First-principles data

rev-vdW-DF2 gives the reaction Al(CH3)2Cl* → Al(CH3)2* + Cl* on Al-terminated RuAl(100) precovered with 1.9 PF3 per nm² (1.07 nm² cell) an Al-Cl separation at the saddle point for the dissociating bond of 3.50 angstrom, a modulus of the imaginary harmonic frequency of the transition structure on a rigid slab of 38 cm^-1, a transition-state net Bader charge of the adsorbate of -0.34 e and a ZPE correction to E$_{a}$,fwd of -0.02 eV.
rev-vdW-DF2 predicts that the reaction Al(hfac)Cl2* → Al(hfac)Cl* + Cl* on Al/Cu-terminated θ-CuAl2(101) (hfac: hexafluoroacetylacetonate) (remark: an earlier saddle may be higher) has an Al-Cl separation at the saddle point for the dissociating bond of 3.63 angstrom, a modulus of the imaginary harmonic frequency of the transition structure on a rigid slab of 22 cm^-1, a transition-state net Bader charge of the adsorbate of -1.61 e and a ZPE correction to E$_{a}$,fwd of -0.02 eV.